## C$_{20}$H$_{18}$ in C2, monoclinic, +3.6% (001) biaxial strain, out-of-plane dimension fixed
HLE16 results
hole conductivity effective mass (directional harmonic mean): 6.027 m_e

## Rh2AgCu3 in P4/mmm
r2SCAN results
C13: 160.9 GPa
C33: 180.4 GPa
C44: 94.05 GPa
largest local magnetic moment (spin contribution): 0.732 μB
Voigt-Reuss-Hill Poisson ratio ν$_{VRH}$: 0.365
longitudinal sound velocity v$_{l}$ (polycrystalline): 4.791 km s⁻¹

## Zn3Sn3Se5Te in C2/m
r2SCAN results
electronic density of states near the Fermi level (within about 0.4 eV): 0.227 states/eV per atom

## K$_{2}$RuH$_{6}$ in P-3m1, trigonal
r2SCAN results
E$_{form}$: -0.01 eV atom⁻¹

## YScMg$_{6}$ in P4/mmm, tetragonal
PET-MAD-S 1.6 (machine-learned potential) results
remark: without LO-TO splitting
maximum zone-center phonon frequency (no LO-TO splitting): 239 cm⁻¹

## C6H3Cl2NO2 in P21/m, at 2 GPa
HSE06+D3(BJ) results
remark: doubtful: the result may have an error that comes from the set-up or the analysis
electron effective mass m*: 2.78 m_e

## Mn$_{2}$P$_{2}$O$_{7}$ in P2$_{1}$/c, monoclinic
PBEsol+U results
hole conductivity effective mass (directional harmonic mean): 1.345 m_e
largest local magnetic moment (spin contribution): 4.708 μB

## SrCuGe$_{3}$ in I4mm, tetragonal
HSE06 results
E$_{form}$: -0.31 eV atom⁻¹

## MnFe in P-6m2, hexagonal, ordered, space group P-6m2, 64% unlike pairs
PBEsol results
remark: doubtful
cell volume per atom: 10.2 Å³/atom

## CaPbTi$_{2}$O$_{6}$ in P4mm, tetragonal
PBEsol results
isotropic shear modulus μ (Hill approximation): 49.46 GPa
VRH Young's modulus: 126.8 GPa
C11: 275.2 GPa
C12: 101.5 GPa
C13: 80.77 GPa

## Ag$_{2}$HgSiSeTe$_{3}$ in P1, triclinic
PET-OMAD-S (machine-learned potential) results
E$_{form}$: -0.03 eV atom⁻¹

## Ru$_{3}$Ag$_{2}$Cu$_{2}$ in I4mm, tetragonal
vdW-DF3-opt2 results
electronic density of states near the Fermi level (within about 0.2 eV): 0.989 states/eV per atom

## Fe$_{2}$Ni$_{9}$Pb in P4/mmm, tetragonal
WC results
magnetization M: 0.86 μB per atom

## SnSiO$_{3}$ in Cmcm, orthorhombic
r2SCAN results
strong-absorption onset (α = 10 μm⁻¹): 0.315 eV
589 nm reflectivity: 3.193 %
real refractive index (589 nm): 1.373
k at 589 nm: 0.205
real refractive index (193 nm): 1.982
k at 193 nm: 0.955

## BeMg$_{7}$S$_{6}$Se$_{2}$ in P3m1, trigonal
PET-MAD-S 1.6 (machine-learned potential) results
cell volume per atom: 22.5 Å³/atom

## MoReSe4, sheet
r²SCAN+SOC results
electron work function: 4.43 eV